Computed values

Task: estimate the r2SCAN+U result for CuMoO4 [P-1].
Answer: average QTAIM charge of Cu 1.32 e, average QTAIM charge of Mo 2.83 e and average QTAIM charge of O -1.04 e

Q: What does r2SCAN give for BaRh4P2 [P42/mnm]?
A: The average QTAIM charge of Ba is 1.20 e, the average QTAIM charge of Rh is -0.14 e and the average QTAIM charge of P is -0.33 e.